First-principles data

crystal	symmetry	theory	remark	result
TiRuCoGa	F-43m	HSEsol	doubtful	calculated smallest direct gap 0.406 eV
ScV5	Cmmm	GGA-PBEsol	-	lowest optical phonon at the zone centre (negative if imaginary) 126.6 cm⁻¹